Simulation summary

Task: estimate the DD-PBE0 on HSE06 geometries result for a Cu-for-Y substitution in cubic Y₂O₃ (charge -1, spin 1/2, on the Y site with 6 O at a mean 2.28 Å, about C1 symmetry, nucleus: Cu with 4 O at 1.96 to 2.13 Å, part of the defect and with the most spin) (remark: transition-metal guests' couplings missed their lab check; the orbital term is left out, and may be large).
Answer: anisotropic part (A∥ − A_iso)/2 of the ⁶³Cu hyperfine interaction -280 MHz

Q: What does PBEsol give for the band of the wag of NH2 bonded to two Ir (the lower in wavenumber of 2 such; one mode per cell) at the reacting site after the step N2H4 → NH2* + NH2* (N2H4 dissociates at its N-N bond) on Ir(111) with no preadsorbed species (1.0 nm² cell) (remark: such values missed their lab check in r2SCAN+rVV10; the product may have lower forms)?
A: The ω_harm is 789 cm-1.